Simulation summary

We ran ωB97X-D3(BJ) on gaseous TiCp(OMe)3 (name: (cyclopentadienyl)trimethoxotitanium) and found that its minimum bond angle θ(O–Ti–O) is 101 ° and its θ$_{max}$(O–Ti–O) is 106 °. We ran PBEsol ΔSCF on r2SCAN+rVV10 geometries on a C atom (in C2H5; bonded to 3 H and C) of reacted AlEt3 (split into C4H10Al (on Si) and C2H5 (on Si)) on bare Si(100) p(2×2) surface with tilted dimers (surface concentration Γ = 0.85 nm⁻²) (remark: its lab check passed, but had no case like this; other products may be lower) and found that its C 1s BE (vs. E$_{vac}$ of the adsorbate-free surface, one-point calibration to experiment) is 289.51 eV. We ran PBEsol + a wind-force scattering model on the jump of one host Ru atom into a neighboring Ru vacancy in Ru [P63/mmc] (2.7 Å jump with fractional vector 1, 1, 0) (remark: the same calculation in r2SCAN missed its lab check; its sign is often wrong in transition metals) and found that its electromigration wind-force coefficient K, Z*$_{wind}$ × ρ, with j parallel to the jump vector (negative = force in the direction of electron flow) is 126 uOhm cm. We ran rev-vdW-DF2 on CpH adsorbed on bare NiSi(010), in the setting Pnma, whose b is the shortest axis (coverage 0.89 per nm², intact) (remark: not checked against measurements; the thin slab distorts; the surface is metastable, as it has a lower form) and found that its ΔE$_{ads}$ (negative means binding) is -2.31 eV. We ran r2SCAN+rVV10 on polar orthorhombic (Pca21) HfO2 with Mg on 6.25% of the cation sites and compensating vacancies on 3.12% of the O sites ((001) film at 0% biaxial strain, one quasi-random Hf30Mg2O62 cell) and found that its effective number of nearest neighbors of Mg is 5.1, its average bond length of Mg is 2.073 angstrom, its effective number of nearest neighbors of Hf is 6.6, its average bond length of Hf is 2.125 angstrom, its effective number of nearest neighbors of O is 3.4 and its average bond length of O is 2.122 angstrom. When the reaction Si-N + H2 → Si-H + H-N of one molecule with one Si-N bond in silicon-rich hydrogenated amorphous silicon nitride (SiN:H) with 13% H (modelled as Si52N56H16) (at one 1.79 Å bond picked for a low transition state, with the attacked Si bonded to 2 N and 2 Si, and the leaving N to 3 Si at angles of 112° and 115° to the bond) is calculated with PBE0-D3(BJ) on r2SCAN+rVV10 geometries (remark: the same calculation in r2SCAN+rVV10 missed its lab check on reaction energies; the glass is a bond-switching model; the attacked bond doesn't fully break), the E(product) − E(empty glass) − E(free molecule) is 0.45 eV. When the reaction Si-C + HF → Si-F + H-C of one molecule with one Si-C bond in amorphous SiOCN with 11 at.% H (Si$_{40}$O$_{40}$N$_{18}$C$_{10}$H$_{14}$ model) (single typical site: bond length 1.84 Å, Si under attack with 1 O and 3 C neighbors, departing C with 2 H and 2 Si neighbors and angles to the bond of 105°, 109° and 114°) is calculated with transition-state theory on r2SCAN+rVV10 (remark: not checked against measurements; the glass is a bond-switching model; no tunnelling or back reaction), the log10(A/s⁻¹) at 25 °C (ZPE term included in A) is 15.3, the log10 of the rate constant in s⁻¹ from the pre-reaction complex at 400 °C is 6.5, the log10 of the reaction rate per bond in s⁻¹ at 400 °C, in equilibrium with the gas at 1 bar is -5.7, the log10(A/s⁻¹) at 400 °C (ZPE term included in A) is 14.1, the log10 of the rate constant in s⁻¹ from the pre-reaction complex at 900 °C is 9.4 and the log10 of the reaction rate per bond in s⁻¹ at 900 °C, in equilibrium with the gas at 1 bar is -0.8. When O on B's site beside Cl on N's site in free-standing monolayer h-BN is calculated with HSE (remark: the same atoms are lower as another defect; the conduction band edge is a weakly bound state; such values missed their lab check), the (+/0) charge transition level below the CBM is 4.29 eV and the (0/−) charge transition level below the CBM is 2.36 eV. We ran DFT-LDA on Hf$_{0.5}$Zr$_{0.5}$O$_2$ (polar orthorhombic Pca2₁) doped with Sr on 3.12% of the cation sublattice and charge-balanced by vacancies on 1.56% of O sites (fully relaxed, one Zr$_{16}$Hf$_{15}$SrO$_{63}$ SQS, uniform switching through the tetragonal P4_2/nmc structure) (remark: the same calculation in r2SCAN+rVV10 missed its lab check; real films switch at far lower fields) and found that its E$_c$ (intrinsic, max. path slope, forward) is 9.6 MV/cm and its ideal coercive field from the steepest point of the switching energy profile, backward is 7.5 MV/cm. We ran r2SCAN-D4//ωB97X-D3(BJ) on the reaction Sn(SiCl$_3$)Cl$_3$(g) + e⁻ → SnCl$_3$(g) + SiCl$_3$⁻(g) (remark: not checked against measurements) and found that its thermochemical onset at 0 K is -0.35 eV. When an O atom (bonded to Mo, and to 3 Mo of the surface) of intact adsorbed MoO2Cl2 on Mo(110)-(2×1) with 0.5 ML of O in threefold hollow sites (surface concentration Γ = 0.89 nm⁻²) is calculated with RPBE ΔSCF on r2SCAN+rVV10 geometries (remark: not checked against measurements; partly dissociated, with a bond stretched by over 18%), the O 1s binding energy plus the adsorbate-free surface's work function minus the 1s binding energy of O bonded to Mo in gaseous MoO$_2$Cl$_2$ is -2.58 eV. When the vapor-phase conversion of Ru(CH$_2$CHCHCH$_2$)(CO)$_2$ into RuH(CH$_2$CHCHCH$_2$)(SiHCl$_2$)(CO)$_2$ via SiH$_2$Cl$_2$ oxidative addition is calculated with r2SCAN-D4//ωB97X-D3(BJ) (remark: the same calculation in ωB97M-V missed its lab check on activation energies; a far lower saddle may exist), the enthalpy of the singlet transition state for step 2 of 2 relative to the separated reactants at 298 K is 23.7 kJ mol⁻¹. When a manganese dopant on an aluminum site in alpha-Al$_2$O$_3$ [R$\bar{3}$c] (lowest formation energy configuration for each q) is calculated with HSE (remark: the supercell may bias an open shell's anisotropy; not checked against measurements), the formation energy change ΔE$_{form}$ of the defect in charge state 0 for a -1.5% hydrostatic change in cell volume is 98 meV, the formation energy change ΔE$_{form}$ of the defect in charge state 0 for a +1.5% hydrostatic change in cell volume is -94 meV, the ΔE$_{form}$ (-2% biaxial strain, (001) plane, q = 0) is 211 meV, the ΔE$_{form}$ (+2% biaxial strain, (001) plane, q = 0) is -218 meV, the strain-induced shift in formation energy for the lowest-energy defect orientation, uniaxial stress along [100], -1% strain, q = 0 is 1 meV and the strain-induced shift in formation energy for the lowest-energy defect orientation, uniaxial stress along [100], +1% strain, q = 0 is -76 meV. When the carbon-hydrogen pair (C$_{N}$–H$_{i}$) in wurtzite AlN (lowest formation energy configuration for each q) is calculated with HSE (remark: the pair may not be bound; not checked against measurements), the CTL (0/-2) referenced to the valence band edge, cell volume changed hydrostatically by -1.5% is 4.508 eV, the CTL (0/-2) referenced to the valence band edge, cell volume changed hydrostatically by +1.5% is 4.431 eV, the CTL (0/-2) referenced to the valence band edge, -2% in-plane biaxial strain on (001) is 4.699 eV, the CTL (0/-2) referenced to the valence band edge, +2% in-plane biaxial strain on (001) is 4.214 eV, the Fermi level above E$_V$ at which the stable charge state changes between 0 and -2, for the lowest-energy defect orientation at -1% strain under uniaxial stress along [100] is 4.523 eV and the Fermi level above E$_V$ at which the stable charge state changes between 0 and -2, for the lowest-energy defect orientation at +1% strain under uniaxial stress along [100] is 4.438 eV. When gaseous Hdmamp (name: 1-dimethylamino-2-methyl-2-propanol) is calculated with r2SCAN-D4//ωB97X-D3(BJ), the AIE is 7.16 eV. We ran r²SCAN on Ir on Ti's site in anatase TiO2 [I41/amd] (remark: the spin is unsure) and found that its number of unpaired electrons (q = -1) is 0.0, its Ir site-projected magnetic moment inside the PAW augmentation sphere, defect charge +4 is 0.41 μB, its Ir site-projected magnetic moment inside the PAW augmentation sphere, defect charge +3 is 0.97 μB, its Ir site-projected magnetic moment inside the PAW augmentation sphere, defect charge +2 is 1.52 μB, its Ir site-projected magnetic moment inside the PAW augmentation sphere, defect charge +1 is 1.13 μB and its Ir site-projected magnetic moment inside the PAW augmentation sphere, defect charge 0 is 0.65 μB.